First-principles data

We ran r²SCAN on Li<sub>53</sub>N<sub>18</sub>H (01-11) (P3m1) (remark: may be polar) and found that its surface energy is 0.94 J/m^2.
When Mg<sub>4</sub>Ni<sub>3</sub>O<sub>8</sub> (001) (I4/mmm) is calculated with r²SCAN, the surface energy is 1.22 J/m^2.
We ran vdW-DF-cx on β-gallium(II) selenide (P6<sub>3</sub>/mmc) and found that its E<sub>f</sub> is -0.55 eV/atom. Experiment gives GaSe (phase not stated) a formation enthalpy of -161.2 kJ/mol.
We ran r²SCAN on Lu8Hf6O23 (P1) and found that its incompressibility is 173 GPa.